DFT results

formula, system, method, remark, energy of substitution [eV]
stannite ZnCu₂GeTe₄, "Rh at the Ge position (Rh_{Ge}), 1/5 substitution", HSE06, doubtful: it includes the strain energy of another functional's geometry, 1.2